Simulation summary

PrNb2Ir2 (space group I4/mmm), (103) surface; PBEsol; surface energy per unit area: 1.9 J m⁻²
DyRhO3 (space group Pnma), (011) surface; r2SCAN (remark: may be polar); surface energy per unit area: 2.1 J m⁻²
YNiRh2B (space group P4/mmm), (001) surface, no spin; r2SCAN; surface energy per unit area: 2.2 J m⁻²
orthorhombic AgInS2(100) slab (space group Pna21, no. 33); r2SCAN; surface energy per unit area: 0.4 J m⁻²
orthorhombic LiSb3O4I2(011) slab (space group Amm2, no. 38); r2SCAN+rVV10; surface energy per unit area: 0.4 J m⁻²
Be2PbSnP4 (space group I-4), (114) surface; r2SCAN; surface energy per unit area: 0.8 J m⁻²
tetragonal Pd3Te(231) slab (space group I-4, no. 82); r2SCAN; surface energy per unit area: 0.8 J m⁻²
B1 CrN(311) slab; r2SCAN+U; surface energy per unit area: 3.0 J m⁻²
tetragonal HfAg(001) slab (space group P4/nmm, no. 129); r2SCAN; surface energy per unit area: 1.3 J m⁻²
CaTi2SnO6 (space group Pmn21), (110) surface; r2SCAN (remark: perhaps lowered by a distortion); surface energy per unit area: 0.8 J m⁻²
orthorhombic Ba7HfTa8O16N8(101) slab (space group Pmm2, no. 25); r2SCAN; surface energy per unit area: 1.2 J m⁻²
orthorhombic BeGeN2(320) slab (space group Pna21, no. 33); r2SCAN (remark: may be polar); surface energy per unit area: 2.4 J m⁻²
Ag4SnSe5 (space group I4/m), (112) surface; r2SCAN+rVV10; surface energy per unit area: 0.6 J m⁻²
cubic LiRhAl2(111) slab (space group Fm-3m, no. 225); r2SCAN; surface energy per unit area: 1.4 J m⁻²
hexagonal IrB3(10-12) slab (space group P63/mmc, no. 194); r2SCAN; surface energy per unit area: 1.8 J m⁻²
tetragonal ordered Ta0.5Nb0.5O2(110) slab (space group I41/a, no. 88); r2SCAN; surface energy per unit area: 1.3 J m⁻²